DFT-PBE gives Ca5La2C (R-3m) a net magnetic moment μ of 0.00 Bohr magnetons per atom.
DFT-r2SCAN gives CdMn3S4 (P-43m) a net magnetic moment μ of 0.00 Bohr magnetons per atom.
DFT-r2SCAN predicts that CaMg(CO3)2 (P21/c) has a net magnetic moment μ of 0.00 Bohr magnetons per atom.
DFT-r2SCAN gives Na2Dy2O(PO4)2 (I-42m) (remark: 4f moments left out) a net magnetic moment μ of 0.00 Bohr magnetons per atom.
DFT-PBE predicts that TlCr5Te8 (C2/m) has a net magnetic moment μ of 0.22 Bohr magnetons per atom.
DFT-r2SCAN gives Gd2ReRu3 (P6_3/mmc) a net magnetic moment μ of 2.31 Bohr magnetons per atom.
r2SCAN+D4 predicts that AsClF8 (C2/c) has a net magnetic moment μ of 0.00 Bohr magnetons per atom.
DFT-r2SCAN gives Sc2NiIr (Fm-3m) a net magnetic moment μ of 0.00 Bohr magnetons per atom.
r2SCANh predicts that tetragonal bismuthyl iodide (P4/nmm) has a net magnetic moment μ of 0.00 Bohr magnetons per atom.
DFT-PBE gives Cu7Sb2S9 (C2) a net magnetic moment μ of 0.00 Bohr magnetons per atom.
r2SCAN+U predicts that CoAlF6 (P-1) has a net magnetic moment μ of 0.00 Bohr magnetons per atom.
DFT-r2SCAN predicts that CsNaV2O6 (I4/mmm) has a net magnetic moment μ of 0.00 Bohr magnetons per atom.